First-principles data

compound  system  theory  electronic energy at spin multiplicity 5 referenced to multiplicity 7 [eV]
gaseous Cr(C6H6)  name: (benzene)chromium  r2SCAN-D4//ωB97X-D3(BJ)  0.47